Calculated properties

[HSE06 on r2SCAN geometries (VASP)] SiC (P63mc), In on Si's site at the triple Shockley stacking fault (5,3) on (0001), 4H polytype, Zhdanov numbers counted towards the Si face, charge -1, relative to its hexagonal site in the bulk on the polar fault's lower-energy side (remark: not checked against measurements; uncertain by about 0.01 eV from the potential step across the fault): site energy at 0.9 Å from the fault center toward the anion face (cubic stacking) = 0.142 eV, segregation energy in a hexagonally stacked layer 1.6 Å from the fault centre towards the cation face = 0.058 eV
[PBEsol on rescaled r2SCAN geometries (VASP)] GaAs (F-43m, #216), Si_Ga at the (111) extrinsic stacking fault, charge q = +1, vs. the same site in the bulk on the polar fault's lower-energy side (remark: not checked against measurements; uncertain by about 0.005 eV from the potential step across the fault): site energy at 1.2 Å from the fault center toward the anion face (cubic stacking) = -0.017 eV, segregation energy in a hexagonally stacked layer 2.0 Å from the fault centre towards the cation face = 0.000 eV
[r2SCAN (VASP)] Si (Fd-3m, #227), Tl_Si at the (111) CTB, net charge -1, measured from its energy on the bulk site (remark: not checked against measurements): E_seg (hexagonal stacking, 1.2 Å from the fault midplane) = -0.089 eV, E_site at d = 2.0 Å from the fault center (cubic layer) = -0.029 eV, E_site at d = 4.3 Å from the fault center (cubic layer) = 0.004 eV, E_site at d = 5.1 Å from the fault center (cubic layer) = 0.005 eV, E_site at d = 7.5 Å from the fault center (cubic layer) = -0.001 eV
[PBEsol on rescaled r2SCAN geometries (VASP)] Ge (Fd-3m, #227), Tl_Ge at the (111) extrinsic stacking fault, net charge -1, measured from its energy on the bulk site (remark: not checked against measurements): E_site at d = 1.2 Å from the fault center (cubic layer) = 0.020 eV, E_seg (hexagonal stacking, 2.0 Å from the fault midplane) = -0.019 eV, E_seg (hexagonal stacking, 4.5 Å from the fault midplane) = -0.024 eV
[r2SCAN (VASP)] Al (Fm-3m, #225), P_Al at the (111) CTB, with respect to the same site in the bulk (remark: not checked against measurements; a lower structure may be missing): E_seg (hexagonal stacking, 0.0 Å from the fault midplane) = -0.066 eV, E_site at d = 2.3 Å from the fault center (cubic layer) = -0.048 eV, E_site at d = 4.6 Å from the fault center (cubic layer) = -0.026 eV, E_site at d = 6.9 Å from the fault center (cubic layer) = -0.016 eV